Compound  Space group  System  Method  Remark  Result  observed
Janus SnSSe  P3m1  Br substituting for S, 1 in 9  RPBE+D3  doubtful: it includes the strain energy of another functional's geometry  substitutional energy -0.20 eV  -
ordered Ga0.75Al0.25N  C2/m  V_Al×, 32-atom supercell  GGA-PBE  -  theoretical widest band gap in the vicinity of the Fermi level 1.629 eV; theoretical energy gap between occupied and unoccupied states 0.000 eV  Ga0.75Al0.25N (alloy): optical gap = 4.2 eV (film, nanostructure, 10 K, approximate absorption edge, waveguide layer in GaN quantum dot heterostructure, photoluminescence excitation)
yttrium scandium nitride (YSc2N3)  Cmcm  (001) facet, 9.3 Å slab  r²SCAN  -  conduction band minimum below the vacuum level 2.79 eV  -
hafnium zirconium titanium nitride (HfZr2Ti2N5)  C2/m  Hf_Zr×, 30-atom supercell  GGA-PBEsol  -  electronic DOS in a window of about ±0.4 eV centered on the Fermi energy 0.372 states/eV per atom  -
CsCl-type IrAl  -  (110) facet, 4.2 Å slab  r²SCAN  doubtful: it includes the strain energy of another functional's geometry  specific surface energy 2.38 J m⁻²  -
strontium lead hafnium oxide (SrPbHf2O6)  I-42m  -  GGA-PBEsol  -  unit-cell edge length a 5.732 Å; length of lattice vector c 8.291 Å  -
Al4AsP2Sb  Cm  -  GGA-PBE  -  average volume per atom 23.6 Å³/atom  -
titanium tin sulfide (TiSn3S8)  R-3m  -  GGA-PBEsol  -  heat of formation -0.62 eV per atom  -
Al3GaSbAs3  R3m  -  GFN1-xTB (tight binding)  -  longitudinal sound velocity vl (polycrystalline) 4.457 km s⁻¹; transverse acoustic velocity vT in polycrystalline form 2.358 km s⁻¹; θD from elastic constants 275.2 K  -
barium tin titanium oxide (Ba2SnTiO6)  P4mm  -  LAK  -  theoretical band-gap energy 2.96 eV  -
GaAlB4N6  P3m1  neutral N vacancy (site 3 of 6), 48-atom cell  HSE06@PBE  -  theoretical widest band gap in the vicinity of the Fermi level 1.581 eV; theoretical energy gap between occupied and unoccupied states 0.694 eV; net spin magnetic moment per cell 0.998 μB; highest spin magnetic moment among all atomic sites 0.079 μB  -
Bi2SSeTe  R3m  -  PBEsol+D3(BJ)  -  theoretical band-gap energy 0.76 eV  -